DFT results

monoclinic N2S3Cl2 (P2_1)
functional: rVV10
m_e*: 1.23 m₀

RbLiWO4 (I-4)
functional: DFT (PBEsol)
m_e*: 0.67 m₀